monoclinic hafnium oxide (P2_1/c), Hf-site Ag (AgHf), charge +2, spin 1/2, about C1 symmetry, nucleus: O with 3 Hf at 2.06 to 2.11 Å, 2.61 Å from the atom with the most spin / DD-PBE0 on HSE06 geometries / isotropic ¹⁷O hyperfine coupling a -12.6 MHz / axial ¹⁷O hyperfine coupling b (A∥ = a + 2b) -16.9 MHz / quadrupole coupling eQVzz/h of ¹⁷O -0.93 MHz / net spin on the atom (in its Voronoi cell) 0.100 electrons